Calculated properties

1. TaNbCo6 in P4/mmm: HSE12s+SOC calculated electronic band gap 0.00 eV
2. B2 IrAl in Pm-3m, #221, +0.75% (110) biaxial strain: hybrid DFT (HSE06) calculated electronic band gap 0.00 eV